Compound & Space group & Case & Method & Calculated smallest direct band-gap energy Eg,dir [eV] \\
\hline
orthorhombic Cs2Sb & Pnma, orthorhombic & geometry from r2SCAN plus rVV10 nonlocal correlation & G0W0 from r²SCAN & 1.32 \\